DFT results

TaWMo2Co12 in P-6m2, Nb substituting for Mo, 1 in 6 | SevenNet-l3i5 (machine-learned potential) | substitution energy -0.2 eV
aluminium vanadate in F-43m, #216, substitutional P impurity at the O site (P_O), 1 in 16 | DD-RSH-CAM | computed gap between filled and empty levels 4.728 eV | net spin moment of the cell 1 μB | largest spin moment on one atom 0.596 μB
Bi2 Ge2 S2 Te3 in R3m, #160, neutral Te vacancy (V_Te) (next to 6 Bi), 36-atom cell, from the pure elements | hybrid DFT (HSE06) (remark: doubtful: it includes the strain energy of another functional's geometry) | defect formation energy 1.7 eV
Co3 Fe2 Pd3 (11-20) surface in P3m1, #156, 5.3 Å film | HISS (remark: doubtful: it includes the strain energy of another functional's geometry) | surface energy 1.7 J/m2
Mg3Cd2Zn3Se8 in Pm, Ga substituting for Zn (site 2 of 3), 1 in 6 | hybrid DFT (HSE06) (remark: doubtful: it includes the strain energy of another functional's geometry) | substitution energy 1.4 eV
Cu2 V1 (0 0 1) surface in I4/mmm, #139, 11.3 Å film | hybrid DFT (HSE06) | work function 3.8 eV
Mo2 Nb2 S3 Se5 in Cm, #8, isolated sheet, 2 layers | r2SCAN+D3(BJ) (remark: doubtful) | electron affinity 5.8 eV
Ca3 Ga2 Pt4 (0 0 1) surface in C2/m, #12, 16.9 Å film | vdW-DF-cx | work function 2.4 eV